At the LDA level, Sc3GaO6 in No. 146 (at 4 GPa) shows an electron effective mass of 1.80 electron masses.
At the r²SCAN level, KO3Cl in No. 62 (+2.25% shear, axes [001] and [100]) (remark: doubtful) shows an electron effective mass of 2.86 electron masses.
According to LDA, GaAlPAs in No. 156 has an electron effective mass of 0.31 electron masses.
According to GGA-PBEsol, YScInN3 in No. 44 has an electron effective mass of 0.38 electron masses.
At the r2SCAN+rVV10 level, BaGeBr4 in No. 129 shows an electron effective mass of 0.40 electron masses.
At the revPBE level, SnC7 in No. 215 (in the unit cell of GeC7) (remark: doubtful) shows an electron effective mass of 0.47 electron masses.
At the GGA-PBEsol level, a two-dimensional crystal of Zr2SSe3 (remark: doubtful) shows an electron effective mass of 0.36 electron masses.
According to PW91, zinc-blende aluminum phosphide (+2.25% shear, axes [110] and [001]) (remark: doubtful) has an electron effective mass of 0.33 electron masses.
At the r2SCAN+rVV10 level, SnSiS4 in No. 115 shows an electron effective mass of 0.34 electron masses.
According to LDA, GeSe2 (germanium diselenide) in No. 72 (in the unit cell of SiSe2) has an electron effective mass of 0.45 electron masses.
According to LDA, h-boron nitride in No. 194 ((0001) in-plane biaxial strain of -1.2%) has an electron effective mass of 0.51 electron masses.
According to GGA-PBEsol, Cd3ZnSn2O8 in Pm has an electron effective mass of 0.14 electron masses.
According to GGA-PBE, MgIr2O4 in No. 227 ((001) in-plane biaxial strain of +3%) (remark: doubtful) has an electron effective mass of 0.54 electron masses.
According to GGA-PBEsol, Cu2GaInO4 in No. 164 has an electron effective mass of 0.48 electron masses.
According to LDA, argutite (germanium dioxide) ([001] axis strained by +2%, remaining dimensions unchanged) has an electron effective mass of 0.21 electron masses.
According to GGA-PBE, AgLiNb2O6 in No. 146 (remark: doubtful) has an electron effective mass of 1.69 electron masses.
At the LDA level, W3MoSe6Te2 in No. 25 (+1.8% shear, axes [010] and [001]) shows an electron effective mass of 0.63 electron masses.
At the GGA-PBE level, Mg2In2O5 in No. 194 shows an electron effective mass of 0.24 electron masses.
According to GGA-PBEsol, W2MoO9 in No. 65 ((001) in-plane biaxial strain of -1.6%) (remark: doubtful: the gap is so narrow that the bands may be inverted) has an electron effective mass of 0.22 electron masses.
According to LDA, wurtz-stannite Li2CdSnS4 (+3.6% equibiaxial strain in (001), other strain components zero) has an electron effective mass of 0.24 electron masses.
According to r²SCAN, ScInGa2O6 in No. 146 has an electron effective mass of 0.32 electron masses.
According to GGA-PBE, Ba4InNbO8 in No. 12 (remark: doubtful) has an electron effective mass of 2.21 electron masses.
According to GGA-PBE, LaGd3O6 in No. 156 (remark: doubtful) has an electron effective mass of 7.59 electron masses.
According to rev-vdW-DF2, BaSn3O4 in No. 8 has an electron effective mass of 0.52 electron masses.